First-principles data

formula & space group & functional & B0 [GPa] \\
\hline
tetragonal V7Ru & I4/mmm & PET-OMat-S (machine-learned potential) & 196 \\
Mg2PbGe3Sn2Se8 & C2/m & PET-OMat-S (machine-learned potential) & 53 \\
tetragonal Ag3Cu2 & P4/mmm & EAM (force field) & 124 \\
trigonal Lu2SnCl2 & P-3m1 & optB88-vdW & 30 \\
Mg3Ga2Al & Ibam & DFT (PBEsol) & 52 \\
CaIr2SiGe & I4mm & PET-OMat-S (machine-learned potential) & 127 \\
antiperovskite Na3SeH & - & MACE-MPA-0 (machine-learned potential) & 20 \\
ZnGa2Po4 & I-42m & PET-MAD-S 1.6 (machine-learned potential) & 33 \\